The reaction N-H* + TiCl4 → N-TiCl3* + HCl at a full inhibitor layer of acetic acid (bound by AcOH + NH2* → C2H3O2* + NH3; 4.3 per nm²) on non-crystalline Si3N4 with 4.3 surface NH2 and 4.3 surface NH per square nanometer (1.16 nm² cell) was studied in r2SCAN+rVV10 (remark: one patch of a glass that a learned potential made; the slab has a lower form), where its Bader net atomic charge of the reacting N at the saddle point equals -2.00 e, its Bader net atomic charge of the reacting H at the saddle point equals 0.41 e, its Bader net atomic charge of the reacting Ti at the saddle point equals 2.13 e and its Bader net atomic charge of the reacting Cl at the saddle point equals -0.53 e.